Calculated properties

Q: What does HSE give for kesterite Cu2MgSnSe4?
A: The optical birefringence at a wavelength of 248 nm based on the HSE06 electronic structure is 0.119 and the refractive index n at 248 nm from the HSE06 band structure is 2.74.

Task: estimate the HSE result for AlSiO3 (P-31m).
Answer: optical birefringence at a wavelength of 248 nm based on the HSE06 electronic structure 0.004 and refractive index n at 248 nm from the HSE06 band structure 1.79